DFT results

We ran PBEsol on Hf substituting for Nb (next to 3 C and 3 N) in Nb2MoCN2 (P3m1) (1 in 8) and found that its energy of substitution is 0.03 eV.